DFT (r2SCAN) gives BaSrGaSi (Amm2) a computed energy band gap of 0.00 eV.

r²SCAN+rVV10 predicts that CsK3H4 (I4/mmm) has a ΔE(VB1–VB2) of 0.12 eV.

DFT (r2SCAN) predicts that ScHf2InC (P4/mmm) has an Im ε_inter at ħω = 3 eV of 26 and an Im ε_inter at ħω = 5 eV of 7.5.

DFT (r2SCAN) gives LiGdSeS (R3m) a volume of 22.3 Å³ per atom.

DFT (r2SCAN) gives CrMnBeAl (F-43m) a total magnetic moment per atom of 0.00 μ_B/atom.

r²SCAN+rVV10 predicts that ZnCr2Te4 (Fd-3m) has a shear modulus G of 29.3 GPa, a Young's modulus (Y) of 75.8 GPa, a Poisson's ratio of 0.29, a theoretical density of 6.19 g/cm3, a bulk modulus −V(∂P/∂V) of 60.6 GPa and a universal elastic anisotropy (A_U) of 0.20.

DFT (r2SCAN) predicts that La2Ag4Zn3 (Fmmm) has a bare intraband plasma frequency ħω_p of 3.92 eV, a smallest principal value of unscreened ħω_p of 3.60 eV, a lowest-energy plasmon of 11.42 eV, a localised surface plasmon Q factor (−ε_1/ε_2) for 633 nm light of 0.41, a solar-weighted absorptance of an optically thick sample of 36 % and a light transmittance τ_v of a 10 nm layer of 27 %.

DFT (r2SCAN) gives Mg3P2 (R-3c) an effective hole mass parallel to the ab plane of 2.3 mₑ and a c-axis hole effective mass of 0.22 mₑ.

DFT (r2SCAN) gives Pt2ZrGa (Cmcm) a color coordinate L* of 76, a colour parameter a* of 1, a CIE 1976 b* coordinate of 0.00 and a CIELAB chroma C* of 1.

DFT (r2SCAN) predicts that Mg2Co3MnS8 (R-3m) has a ρλ product along the least favorable axis of 79.5 ×10⁻¹⁶ Ω m² and a spin polarisation of the current of 78 %.

r²SCAN+rVV10 predicts that Sr2MgBiSb (Cmc2_1) has a B/G ratio of 1.62, a longitudinal speed of sound of 3.40 km/s, a transverse sound velocity of 1.98 km/s, an average sound speed v_avg of 2.19 km/s, a Θ_D of 201 K and a minimum lattice contribution to the thermal conductivity of 0.39 W/m-K.

DFT (r2SCAN) predicts that NaCeS2 (R-3m) has an effective hole mass parallel to the ab plane of 20 mₑ.

DFT (r2SCAN) gives La2Ir2Zn (Immm) an elastic modulus c44 of 12.6 GPa, an elastic modulus c55 of 19.1 GPa and an elastic modulus c66 of 21.7 GPa.

DFT (r2SCAN) gives BiAlS2 (P2/c) an elastic modulus c44 of 40.5 GPa, an elastic modulus c55 of 25.7 GPa, an elastic modulus c66 of 6.6 GPa, an elastic modulus c15 of 44.2 GPa, an elastic modulus c25 of -3.4 GPa and an elastic modulus c35 of -19.8 GPa.

r²SCAN+U predicts that FeCr4F12 (Immm) has a theoretical density of 3.65 g/cm3.

r²SCAN+rVV10 predicts that KZnNpSe3 (Cmcm) has an effective mass of electrons along the crystallographic a axis of 0.24 mₑ, an electron effective mass m_e* along the c direction of 0.79 mₑ and a m_e* along b of 1.0 mₑ.

DFT (r2SCAN) predicts that Ni4Pt5 (I4/mmm) has a reflectance at 450 nm of 66 %, a reflectance at 550 nm of 72 %, a reflectance at 633 nm of 73 % and a reflectance at 650 nm of 73 %.

DFT (r2SCAN) gives HfTi5Rh6 (Immm) a density of states at the Fermi level of 0.78 per eV per atom.

DFT (r2SCAN) predicts that Sc3Te (P2_1/m) has a ρλ product along the least favorable axis of 135 ×10⁻¹⁶ Ω m².

DFT (r2SCAN) predicts that Fr2TaF7 (C2/c) has a formation energy of -3.41 eV/atom.

DFT (r2SCAN) gives TaNb6Ir (Pm-3) a volume of 17.7 Å³ per atom.

DFT (r2SCAN) gives YAgOS (Pcca) a modulus of the oxygen nuclear quadrupole coupling e²Qq/h of 0.568 MHz, an O NQR frequency ν_NQR (highest line) of 0.154 MHz, an electric field gradient (EFG) V_zz at sulfur nuclei of 6.60 ×10²¹ V/m², a quadrupole asymmetry parameter for sulfur of 0.76, a modulus of the sulfur nuclear quadrupole coupling e²Qq/h of 11.1 MHz and a S NQR frequency ν_NQR (highest line) of 6.05 MHz.

DFT (r2SCAN) predicts that Y2PtAgGa4 (Amm2) has an average QTAIM charge of Y of 1.67 e, an average QTAIM charge of Pt of -1.60 e, an average QTAIM charge of Ag of -0.91 e and an average QTAIM charge of Ga of -0.21 e.

r²SCAN+rVV10 gives Rb3Mg2SnCl9 (P-3m1) an average QTAIM charge of Rb of 0.89 e, an average QTAIM charge of Mg of 1.74 e, an average QTAIM charge of Sn of 1.38 e and an average QTAIM charge of Cl of -0.84 e.

DFT (r2SCAN) predicts that ScNi2Ge2 (P4/nmm) has a small-sphere absorption in water over the 400–700 nm range of 17 μm²/μm³ and a small-sphere absorption in water over the 700–1350 nm range of 6.8 μm²/μm³.

DFT (r2SCAN) gives Hf2Ir (Fd-3m) a formation energy of -0.77 eV/atom.

DFT (r2SCAN) predicts that rock-salt PaN has a ⟨V_Bader⟩(Pa) of 18.5 Å3 and a ⟨V_Bader⟩(N) of 11.7 Å3.

DFT (r2SCAN) gives Sc4Pd5Au (C2/m) a small-sphere absorption in water over the 400–700 nm range of 21 μm²/μm³ and a small-sphere absorption in water over the 700–1350 nm range of 6.8 μm²/μm³.

r²SCAN+rVV10 predicts that HgSb2F12 (P-1) has a density of states effective mass of holes of 13 mₑ, an effective density of states at the valence band edge at room temperature of 1.2e+21 per cm³ and a ΔE(VB1–VB2) of 0.00 eV.

DFT (r2SCAN) predicts that CaLa6Mg2 (C2/m) has a Ca 3d partial density of states at the Fermi level per eV per Ca atom of 0.48, a La 5d partial density of states at the Fermi level per eV per La atom of 0.89 and a La 4f partial density of states at the Fermi level per eV per La atom of 0.10.

DFT (r2SCAN) predicts that Mg2Zn (Pnma) has a reflectance at 450 nm of 86 %, a reflectance at 550 nm of 85 %, a reflectance at 633 nm of 85 % and a reflectance at 650 nm of 84 %.

hybrid DFT (HSE06) gives RaMn(AsO4)2 (C2/m) a computed energy band gap of 3.60 eV.